According to DFT-PBE, Cs2LiInCl6 (space group R-3m) has a hole conductivity effective mass (directional harmonic mean) of 1.960 mₑ.
At the r2SCAN+D3(BJ) level, AgBiF4 (space group R-3m) (lattice fixed to that of NaBiF4) (remark: doubtful) shows a hole conductivity effective mass (directional harmonic mean) of 3.369 mₑ.